Calculated properties

Crystal, Symmetry, Case, Method, Remark, Result
O₄PuSr, R3̄m, "point defect Ta_Pu, dopant: Ta, 25%", DFT-PBEsol, doubtful, DOS within ~0.4 eV of EF 0.429 states/eV per atom; degree of spin polarisation around EF 99.36 %
Pd₄S₅Se₃, P3m1, -, HSE06+D3(BJ), -, DOS within ~0.4 eV of EF 0.245 states/eV per atom; ΔE_mix vs. P3̄m1 PdSe₂ and P3̄m1 PdS₂ 3.618 meV per atom
HfTa2N, P4/nmm, "Sn substituting for Hf, 1 in 8", BEEF-vdW, -, DOS within ~0.4 eV of EF 0.703 states/eV per atom
Nb₂Se₃Te, P6̄m2, "point defect Cl_Te, 1 out of 6", EV93, -, DOS within ~0.4 eV of EF 0.742 states/eV per atom
C₇Hf₂Ta₅, R3̄m, -, DFT-PBEsol, -, DOS within ~0.4 eV of EF 0.284 states/eV per atom
Pt₇Sc, Fm3̄m, "point defect Au_Pt (next to 10 Pt and 2 Sc), 1 out of 28", optB88-vdW, -, DOS within ~0.4 eV of EF 0.938 states/eV per atom
CuPd₆Pt, P4/mmm, -, DFT-PBEsol, -, DOS within ~0.4 eV of EF 1.455 states/eV per atom
Zr6AuSn2, P31m, -, SCAN+rVV10, -, DOS within ~0.4 eV of EF 0.941 states/eV per atom
ZrMoN2, P-6m2, "neutral Mo interstitial, 32-atom cell", DFT-HSE06, -, DOS within ~0.4 eV of EF 0.319 states/eV per atom
Bi2Te3-type In₂Te₃, -, "point defect Na_In, 1 out of 14", DFT-HSE06, "doubtful: the cells may differ in a second way, such as a distortion that only some of them made, so their differences needn't come from the stated change", DOS within ~0.4 eV of EF 0.312 states/eV per atom
Ag2SnAsSe4, P1, -, r2SCAN+rVV10, -, DOS within ~0.4 eV of EF 0.377 states/eV per atom
CrIr, P6̄m2, -, HSEsol, -, DOS within ~0.4 eV of EF 0.648 states/eV per atom
WZn₆, Fm3̄m, -, AM05, doubtful, DOS within ~0.4 eV of EF 0.535 states/eV per atom
TiMo3S4Se4, P3m1, "neutral S vacancy (site 1 of 4), 36-atom cell", SCAN+rVV10, -, DOS within ~0.4 eV of EF 0.202 states/eV per atom
CGeSi₂, Pmc2₁, "neutral point defect Va_Si (site 3 of 4), 32-atom supercell", DFT-r2SCAN, -, DOS within ~0.4 eV of EF 0.115 states/eV per atom
Al₃Co₂Ti₃, P6̄2m, "neutral point defect Va_Ti, 24-atom supercell", vdW-DF2, -, DOS within ~0.4 eV of EF 0.739 states/eV per atom